ScFeNi2C [P4/mmm] | DFT (r2SCAN) | Vzz(Ni) -1.58 ×10²¹ V/m² | electric field gradient asymmetry η at the nickel nucleus 0.57 | absolute value of eQV_zz/h at the nickel nucleus 6.21 MHz | position of the highest-frequency peak in the nickel NQR spectrum 3.27 MHz | Vzz(C) -0.55 ×10²¹ V/m² | electric field gradient asymmetry η at the carbon nucleus 0.00
orthorhombic MoO2Cl2·H2O [Pmn21] | r2SCAN+rVV10 | Vzz(Mo) 9.68 ×10²¹ V/m² | electric field gradient asymmetry η at the molybdenum nucleus 0.76 | absolute value of eQV_zz/h at the molybdenum nucleus 5.15 MHz | position of the highest-frequency peak in the molybdenum NQR spectrum 1.42 MHz | Vzz(H) 4.00 ×10²¹ V/m² | electric field gradient asymmetry η at the hydrogen nucleus 0.13
Y2MgNi3Ge4 [P-4m2] | DFT (r2SCAN) | average imaginary part of the interband relative permittivity (800–2500 nm) 25
monoclinic N6NpSr3Th2 [C2/m] | DFT (r2SCAN) | magnitude of ms(Np) with SOC 2.53 Bohr magnetons | total spin moment M_spin with spin–orbit coupling (SOC) 2.85 μB per formula unit
hexagonal NPdTi2 [P63/mmc] | DFT (r2SCAN) | absolute value of eQV_zz/h at the nitrogen nucleus 0.023 MHz | position of the highest-frequency peak in the nitrogen NQR spectrum 0.017 MHz
ZnNiFe4O8 [R3m] | DFT (r2SCAN) | average nickel spin moment with its induced spin polarisation included 1.77 Bohr magnetons
orthorhombic AlAs2Rb2Tl [Ibam] | r2SCAN+rVV10 | Vzz(Rb) -3.24 ×10²¹ V/m² | electric field gradient asymmetry η at the rubidium nucleus 0.69 | absolute value of eQV_zz/h at the rubidium nucleus 10.5 MHz | position of the highest-frequency peak in the rubidium NQR spectrum 5.63 MHz | Vzz(Tl) 11.6 ×10²¹ V/m² | electric field gradient asymmetry η at the thallium nucleus 0.03
Sr2PdPt3Zn4 [P-4m2] | DFT (r2SCAN) | Fermi-level DOS including spin-orbit effects 0.31 per eV per atom